| Compound | Symmetry | Method | Calculated E_g^dir [eV] | ρ [g/cm³] | Formation energy with respect to competing phases [meV per atom] |
|---|---|---|---|---|---|
| tetragonal Na2TiN2 | I-42d, No. 122 | HSE06 hybrid DFT | 3.13 | 3.02 | 36 |